| crystal | symmetry | method | modulus of rigidity [GPa] | E-modulus [GPa] | observed |
|---|---|---|---|---|---|
| monoclinic V8S7 | Pm | DFT-r2SCAN | 59 | 145 | - |
| In2GaN3 | Pna21 | DFT-r2SCAN | 71 | 186 | - |
| orthorhombic Na2Si2O5 | Aem2 | DFT-r2SCAN | 28 | 72 | Na2Si2O5 (amorphous): shear modulus = 22.9 GPa, Young's modulus = 60.3 GPa |
| tetragonal SrY5V6O24 | I-4m2 | r2SCAN+U | 42 | 113 | - |